Computed values

Q: What does r²SCAN+rVV10 shifted to the HSE06 gap give for C16H14F2N2O2 [P-1]?
A: The photon energy hν at the 1 per micron onset of direct absorption is 4.72 eV, the theoretical absorption threshold measured from the band-gap energy is 0.21 eV, the photon energy hν at the 10 per micron onset of direct absorption is 4.80 eV, the α at 589 nm (direct transitions only) is 0.00 per μm and the photovoltaic efficiency limit of a 0.5 μm film from direct optical transitions is 0.0 %.

Task: estimate the r²SCAN shifted to the HSE06 gap result for ZnLi₂SiSe₄ [I4̄, tetragonal].
Answer: photon energy hν at the 1 per micron onset of direct absorption 3.82 eV, theoretical absorption threshold measured from the band-gap energy 0.07 eV, photon energy hν at the 10 per micron onset of direct absorption 4.17 eV, α at 589 nm (direct transitions only) 0.00 per μm and photovoltaic efficiency limit of a 0.5 μm film from direct optical transitions 0.3 %

Q: What does r²SCAN+rVV10 shifted to the HSE06 gap give for CdRb₂Br₂Cl₂ [I4/mmm, tetragonal]?
A: The photon energy hν at the 1 per micron onset of direct absorption is 4.39 eV, the theoretical absorption threshold measured from the band-gap energy is 0.28 eV, the photon energy hν at the 10 per micron onset of direct absorption is 5.22 eV, the α at 589 nm (direct transitions only) is 0.00 per μm and the photovoltaic efficiency limit of a 0.5 μm film from direct optical transitions is 0.0 %.

Q: What does r²SCAN+rVV10 shifted to the HSE06 gap give for C₁₄H₁₀CuN₂O₈ [P1̄, triclinic]?
A: The photon energy hν at the 1 per micron onset of direct absorption is 3.78 eV, the theoretical absorption threshold measured from the band-gap energy is 0.75 eV, the photon energy hν at the 10 per micron onset of direct absorption is 4.84 eV, the α at 589 nm (direct transitions only) is 0.00 per μm and the photovoltaic efficiency limit of a 0.5 μm film from direct optical transitions is 0.7 %.

Q: What does r²SCAN shifted to the HSE06 gap give for Cs₃Pb₂C₃O₉I [C2/m, monoclinic]?
A: The photon energy hν at the 1 per micron onset of direct absorption is 4.65 eV, the theoretical absorption threshold measured from the band-gap energy is 0.27 eV, the photon energy hν at the 10 per micron onset of direct absorption is 4.88 eV, the α at 589 nm (direct transitions only) is 0.00 per μm and the photovoltaic efficiency limit of a 0.5 μm film from direct optical transitions is 0.0 %.

Q: What does r²SCAN+rVV10 shifted to the HSE06 gap give for C₈H₁₁Cl₂N₃O₄ [P1̄, triclinic]?
A: The photon energy hν at the 1 per micron onset of direct absorption is 4.87 eV, the theoretical absorption threshold measured from the band-gap energy is 0.08 eV, the photon energy hν at the 10 per micron onset of direct absorption is 5.08 eV, the α at 589 nm (direct transitions only) is 0.00 per μm and the photovoltaic efficiency limit of a 0.5 μm film from direct optical transitions is 0.0 %.

Q: What does r²SCAN+U shifted to the HSE06 gap give for rhombohedral cobalt hexafluorozirconate [R3̄, rhombohedral]?
A: The photon energy hν at the 1 per micron onset of direct absorption is 6.01 eV, the theoretical absorption threshold measured from the band-gap energy is 0.90 eV, the photon energy hν at the 10 per micron onset of direct absorption is 6.23 eV, the α at 589 nm (direct transitions only) is 0.00 per μm and the photovoltaic efficiency limit of a 0.5 μm film from direct optical transitions is 0.0 %.

Q: What does r²SCAN+rVV10 shifted to the HSE06 gap give for Sr₂AgNaCl₆ [R3, rhombohedral]?
A: The photon energy hν at the 1 per micron onset of direct absorption is 6.09 eV, the theoretical absorption threshold measured from the band-gap energy is 1.02 eV, the photon energy hν at the 10 per micron onset of direct absorption is 6.82 eV, the α at 589 nm (direct transitions only) is 0.00 per μm and the photovoltaic efficiency limit of a 0.5 μm film from direct optical transitions is 0.0 %.